Task: estimate the PBEsol result for a neutral iridium-site vacancy in IrAg₂Zn₅ (C2/m, monoclinic) (supercell of 32 atoms).
Answer: density of states within about 0.4 eV of the Fermi level 0.299 states/eV per atom

Q: What does r²SCAN+rVV10 give for a (11-20)-oriented SrPb₂Te₃ surface (P-3m1, trigonal) (6.9 Å slab)?
A: The ionization energy is 4.37 eV.

Q: What does HSE12 give for sulfur-site phosphorus (site 3 of 4) in Mg₃Zn₃S₄Se₂ (P3m1, trigonal) (doped with 6.25% phosphorus)?
A: The computed gap between filled and empty levels is 0.000 eV.

Task: estimate the SOGGA result for nickel-site iron in CoNi₂Sn₄ (R-3m, rhombohedral) (substituted fraction x = 1/8).
Answer: density of states within about 0.4 eV of the Fermi level 0.608 states/eV per atom, spin polarisation near the Fermi level -4.58 % and largest spin moment on one atom 1.641 μB

Q: What does BLYP give for a (110)-oriented CoNi₃Al₃ surface (Imm2, orthorhombic) (10.5 Å slab)?
A: The work function is 4.00 eV.

Task: estimate the PBEsol result for SrRuSb₂ (P4/nmm, tetragonal) (remark: doubtful).
Answer: density of states within about 0.2 eV of the Fermi level 0.416 states/eV per atom

Task: estimate the r²SCAN+SOC result for a neutral hydrogen interstitial in ordered ScP₀.₅As₀.₅ (P4/mmm, tetragonal) (32-atom simulation cell, with respect to the elemental phases) (remark: doubtful: it includes the strain energy of another functional's geometry).
Answer: formation energy 0.78 eV

Task: estimate the HSE12+SOC result for a (110)-oriented RbAuC₂ surface (P4/mmm, tetragonal) (15.8 Å slab).
Answer: ionization energy 5.40 eV

Task: estimate the HSE06 result for a (010)-oriented AuAg₃ surface (C2/m, monoclinic) (8.6 Å slab) (remark: doubtful: it includes the strain energy of another functional's geometry).
Answer: surface energy 0.95 J/m2

Q: What does HSE12 give for Mg₅Au₃ (P6₃/mcm, hexagonal) (remark: doubtful)?
A: The density of states within about 0.4 eV of the Fermi level is 0.275 states/eV per atom.

Task: estimate the r²SCAN+D4 result for a neutral tellurium antisite on the zinc site (next to 4 S) in ordered Cd₀.₆Zn₀.₄S₀.₈Te₀.₂ (Imm2, orthorhombic) (30-atom simulation cell, with respect to the elemental phases).
Answer: formation energy 3.42 eV

Task: estimate the r2SCAN result for Ga substituting for Al in ZnInAlTe4 (I-4) (1 in 5).
Answer: computed widest gap near the Fermi level 1.535 eV and computed gap between filled and empty levels 1.535 eV

Q: What does LDA give for a (001)-oriented LaNiGe₂ surface (Pnma, orthorhombic) (15.7 Å slab)?
A: The density of states within about 0.2 eV of the Fermi level is 0.548 states/eV per atom.

Q: What does HSE06 give for thallium-site cadmium in DyTl₃ (Pm-3m, cubic) (substituted fraction x = 1/24) (remark: doubtful: it includes the strain energy of another functional's geometry)?
A: The substitution energy is -7.09 eV.

Task: estimate the r2SCAN result for Ca2CdSbBr3 (P4/mmm).
Answer: volume 31.7 Å³/atom

Q: What does rVV10 give for In6Se7S (R-3m) (middle pair)?
A: The density of states within about 0.4 eV of the Fermi level is 0.207 states/eV per atom and the interaction energy of the pair (negative for attraction) is -0.013 eV.